Computed values

[r2SCAN+rVV10] Fe3Ni3Zn2C2 (Fmmm): volume = 10.7 Å³ per atom